Simulation summary

r²SCAN gives monoclinic CoBiAs in P2_1/c an average volume per atom of 19 Å³/atom.

r²SCAN predicts that hexagonal Pd6Sn2Se in P-62m has an average volume per atom of 17 Å³/atom.

r2SCAN+rVV10 gives C10H10N4OS in P-1 an average volume per atom of 10 Å³/atom.

r²SCAN gives monoclinic Sc8Ag2In in C2/m an average volume per atom of 23 Å³/atom.